First-principles data

- CaSiTeO6 (P-6c2): SevenNet-0 (machine-learned potential) volume 12.3 Å³ per atom
- Co2NiSi3P6 (C2): HSE06 volume 16.2 Å³ per atom
- Li3Zn (Fm-3m): r2SCAN volume 16.3 Å³ per atom
- ScZrN2 (P4/mmm), -1.5% [110] uniaxial strain: HISS volume 11.4 Å³ per atom